Simulation summary

Crystal & Symmetry & Theory & Remark & Energy of mixing from SrAs2S4 and SrAs2Se4 in the P1 structure [meV/atom] \\
\hline
triclinic As$_2$S$_3$SeSr & #1 & DFT-HSE06 & doubtful: it includes the strain energy of another functional's geometry & -4.583 \\
triclinic As$_2$SSe$_3$Sr & #1 & DFT-HSE06 & doubtful: it includes the strain energy of another functional's geometry & -10.93 \\